Simulation summary

Within r²SCAN+rVV10, PdSe2I6 (P-1) is found to have a mean atomic volume of 37 Å³ per atom.